Simulation summary

At the HSEsol level, a Re-for-Mo substitution (Re_Mo) in Co4MoRh2W (Amm2, no. 38) (1 out of 4) shows a near-Fermi-level density of states (DOS, window half-width ≈ 0.4 eV) of 0.392 states/eV per atom, a spin polarisation of the electronic states near the Fermi level of 9.65 %, a total spin moment per cell of 18.6 Bohr magnetons and a maximum site-projected spin moment of 1.657 Bohr magnetons.